Computed values

Calculations on Pd8Ga2B [C2/m] with r²SCAN yield a mean Bader basin volume V_Bader of Pd of 15.7 Å^3, a mean Bader basin volume V_Bader of Ga of 11.5 Å^3 and a mean Bader basin volume V_Bader of B of 7.2 Å^3.